DFT results

Formula; Space group; System; Theory; Remark; Result
Pd2B; Pnnm; +1% uniaxial strain along [001]; PBEsol; -; minimum optical phonon frequency ω_min at the Γ point (imaginary modes negative) 99.61 1/cm
CdHfO3; R-3; -; SevenNet-l3i5 (machine-learned potential); -; formation enthalpy -2.54 eV atom⁻¹
CuAgAu2; Immm; -; BEEF-vdW; -; calculated Eg 0.00 eV
TiVCN; P4/nmm; -; r²SCAN; -; V/N 9.3 A^3/atom
Al2Sr2Si2PN5; P1; -; vdW-DF2; -; calculated minimum direct band gap 2.843 eV
ZnO; -; +4.5% [1-100]/[11-20] shear strain; PBEsol; -; minimum optical phonon frequency ω_min at the Γ point (imaginary modes negative) 86.09 1/cm
AlWTiC; P-3m1; -; r2SCAN+SOC; -; formation enthalpy -0.43 eV atom⁻¹
ordered TiSi0.25Ge0.75; Cm; lattice fixed to that of Sn4SiGe3; PBEsol; -; net magnetization 0.13 μB per atom
Cd2Ge2AsP3; C2; uniaxially strained by +2% along [100]; r²SCAN; -; "E_strained − E_unstrained 2.257 meV atom⁻¹; σ (uniaxial, tension positive) 1.584 GPa"
ordered In0.8Ga0.2Sb; R3m; -; PBEsol; doubtful: two programs disagree under PBEsol; lattice contribution to the c-axis thermal conductivity at 300 K 8.568 W/m·K
TiHf4Sc; Amm2; under biaxial strain of -2.4% in the (100) plane; r²SCAN; -; "N(E) within ~0.2 eV of EF 0.675 states/eV per atom; E_strained − E_unstrained 15.90 meV atom⁻¹; average in-plane normal stress (+ tensile, − compressive) -5.045 GPa"
GaAlIn3Sc3N8; P2/m; -; PBEsol; -; "Hill shear modulus 112.8 GPa; VRH-averaged elastic modulus E 285.4 GPa; maximum zone-centre vibrational frequency of the computational cell 639.4 1/cm; mixing energy relative to Sc3In3Ga2N8 and Sc3In3Al2N8 in the P2/m structure 0.278 meV atom⁻¹; Hill-averaged Poisson ratio 0.266; longitudinal wave velocity of the polycrystalline aggregate 7.426 km/s"
InB3N4; P-43m; under biaxial strain of -1% in the (111) plane; r²SCAN; -; "E_strained − E_unstrained 2.890 meV atom⁻¹; average in-plane normal stress (+ tensile, − compressive) -5.338 GPa"
Rh5Ti; Cmmm; -; MACE-MPA-0 (machine-learned potential); -; minimum optical phonon frequency ω_min at the Γ point (imaginary modes negative) 128.8 1/cm
Zn2HgCdTe4; I-4; -; r2SCAN-L; doubtful: it includes the strain energy of another functional's geometry; formation enthalpy -0.43 eV atom⁻¹
CuK4CsO2Se; P4/mmm; -; PBEsol; without LO-TO splitting; highest optical phonon frequency at Γ 630 1/cm
Cu2SiS2Te; Imm2; at 12 GPa; HSE06; -; "a-axis lattice constant 3.757 Å; b lattice parameter 10.81 Å; c-axis lattice parameter 5.328 Å; mass density 5.324 g cm⁻³; mean nearest-neighbor separation 2.183 Å"
Al2In2As3Sb; Amm2; -; PBEsol; without LO-TO splitting; highest optical phonon frequency at Γ 338 1/cm
ScGa2AlN4; P-42m; -0.8% biaxial strain in the (100) plane; r²SCAN; -; "E_strained − E_unstrained 1.079 meV atom⁻¹; average in-plane normal stress (+ tensile, − compressive) -1.729 GPa"
GaAl2Ag3S6; P31m; -; PBEsol; -; formation enthalpy -0.63 eV atom⁻¹
B3PAsSb; Imm2; at a pressure of 9 GPa; r²SCAN; without LO-TO splitting; highest optical phonon frequency at Γ 776 1/cm
Zn3NCl2I; Pm; -; PBEsol; doubtful; direction-averaged hole mass mh (harmonic mean) 0.457 m_0
CaBaSb; P4/nmm; -; r²SCAN; -; minimum optical phonon frequency ω_min at the Γ point (imaginary modes negative) 44.51 1/cm
Cd2Au4YLa5; I4mm; -; MACE-MPA-0 (machine-learned potential); -; "single-crystal elastic constant C44 16.95 GPa; Hill-averaged Poisson ratio 0.366; longitudinal wave velocity of the polycrystalline aggregate 2.971 km/s; shear sound speed (polycrystalline) 1.367 km/s; θD from the mean sound velocity 151.8 K"
Zn2AuCa2; Immm; -; PET-OMat-S (machine-learned potential); -; V/N 23.1 A^3/atom
BeHg2CdS4; Cm; -; MACE-MPA-0 (machine-learned potential); -; V/N 23.0 A^3/atom
Hf2CN; Pmma; -; HSE06; -; calculated Eg 0.00 eV
Sn2PbZnP3Sb; P1; -; HSE06; -; electron band mass 0.19 m_0
VGaNaO4; I-4; -; HSE06; -; formation enthalpy -2.18 eV atom⁻¹
NbLaSr2O6; C2/m; -; HSE06; -; mean distance d_avg of the 6 nearest atoms from the La site 2.380 Å
AgInSn; P42/mmc; -; LDA; -; V/N 23.5 A^3/atom
AlIn4As4Sb; R3m; -; PET-MAD-S 1.6 (machine-learned potential); -; formation enthalpy -0.37 eV atom⁻¹